formula  symmetry  theory  remark  mixing energy relative to Ba2In5Al3 and Ba2In5Ga3 in the P-4m2 structure [meV per atom]
Ba2In5AlGa2  P-4m2  WC  doubtful: it includes the strain energy of another functional's geometry  -1.703